First-principles data

Task: estimate the r2SCAN meta-GGA result for tetragonal Hf2Pt2Sn (P4/mbm, no. 127).
Answer: interband part of Im ε(ω) at a photon energy of 0.5 eV 22, interband part of Im ε(ω) at a photon energy of 0.75 eV 30, interband part of Im ε(ω) at a photon energy of 1 eV 48, interband part of Im ε(ω) at a photon energy of 1.25 eV 32, interband part of Im ε(ω) at a photon energy of 1.5 eV 24 and interband part of Im ε(ω) at a photon energy of 2 eV 22

Q: What does r2SCAN meta-GGA give for tetragonal CaLa2YIr (P4/mmm, no. 123)?
A: The interband part of Im ε(ω) at a photon energy of 3 eV is 7.7 and the interband part of Im ε(ω) at a photon energy of 5 eV is 3.8.

Q: What does r2SCAN meta-GGA give for rhombohedral AlTeS2 (R-3m, no. 166)?
A: The interband part of Im ε(ω) at a photon energy of 0.5 eV is 1.6, the interband part of Im ε(ω) at a photon energy of 0.75 eV is 1.4, the interband part of Im ε(ω) at a photon energy of 1 eV is 1.5, the interband part of Im ε(ω) at a photon energy of 1.25 eV is 6.1, the interband part of Im ε(ω) at a photon energy of 1.5 eV is 6.7 and the interband part of Im ε(ω) at a photon energy of 2 eV is 4.8.

Task: estimate the r2SCAN meta-GGA result for orthorhombic ScCoB (Pnma, no. 62).
Answer: interband part of Im ε(ω) at a photon energy of 0.5 eV 34, interband part of Im ε(ω) at a photon energy of 0.75 eV 24, interband part of Im ε(ω) at a photon energy of 1 eV 21, interband part of Im ε(ω) at a photon energy of 1.25 eV 29, interband part of Im ε(ω) at a photon energy of 1.5 eV 30 and interband part of Im ε(ω) at a photon energy of 2 eV 22

Task: estimate the r2SCAN meta-GGA result for cubic Zr4Ni2N (Fd-3m, no. 227).
Answer: interband part of Im ε(ω) at a photon energy of 3 eV 17 and interband part of Im ε(ω) at a photon energy of 5 eV 9.0

Task: estimate the r2SCAN meta-GGA result for orthorhombic Ho3Cu4Ge4 (Immm, no. 71).
Answer: interband part of Im ε(ω) at a photon energy of 0.5 eV 37, interband part of Im ε(ω) at a photon energy of 0.75 eV 21, interband part of Im ε(ω) at a photon energy of 1 eV 14, interband part of Im ε(ω) at a photon energy of 1.25 eV 14, interband part of Im ε(ω) at a photon energy of 1.5 eV 15 and interband part of Im ε(ω) at a photon energy of 2 eV 18

Q: What does r2SCAN meta-GGA give for tetragonal Ti8Ta (I4/mmm, no. 139)?
A: The interband part of Im ε(ω) at a photon energy of 3 eV is 17 and the interband part of Im ε(ω) at a photon energy of 5 eV is 6.4.

Q: What does r2SCAN meta-GGA give for Fe6AlSi5 (Immm)?
A: The interband part of Im ε(ω) at a photon energy of 0.5 eV is 3.3, the interband part of Im ε(ω) at a photon energy of 0.75 eV is 2.1, the interband part of Im ε(ω) at a photon energy of 1 eV is 3.6, the interband part of Im ε(ω) at a photon energy of 1.25 eV is 7.8, the interband part of Im ε(ω) at a photon energy of 1.5 eV is 13 and the interband part of Im ε(ω) at a photon energy of 2 eV is 15.

Task: estimate the r2SCAN meta-GGA result for Sm2Pt3Ge5 (Ibam).
Answer: interband part of Im ε(ω) at a photon energy of 3 eV 15 and interband part of Im ε(ω) at a photon energy of 5 eV 8.2

Task: estimate the r2SCAN meta-GGA result for GaTaSe2 (P-6m2).
Answer: interband part of Im ε(ω) at a photon energy of 0.5 eV 27, interband part of Im ε(ω) at a photon energy of 0.75 eV 36, interband part of Im ε(ω) at a photon energy of 1 eV 19, interband part of Im ε(ω) at a photon energy of 1.25 eV 7.4, interband part of Im ε(ω) at a photon energy of 1.5 eV 5.4 and interband part of Im ε(ω) at a photon energy of 2 eV 11

Q: What does r2SCAN meta-GGA give for orthorhombic YMo3B7 (Pnma, no. 62)?
A: The interband part of Im ε(ω) at a photon energy of 3 eV is 17 and the interband part of Im ε(ω) at a photon energy of 5 eV is 12.

Q: What does r2SCAN meta-GGA give for orthorhombic YNi2Ge (Pnma, no. 62)?
A: The interband part of Im ε(ω) at a photon energy of 0.5 eV is 41, the interband part of Im ε(ω) at a photon energy of 0.75 eV is 35, the interband part of Im ε(ω) at a photon energy of 1 eV is 29, the interband part of Im ε(ω) at a photon energy of 1.25 eV is 34, the interband part of Im ε(ω) at a photon energy of 1.5 eV is 32 and the interband part of Im ε(ω) at a photon energy of 2 eV is 22.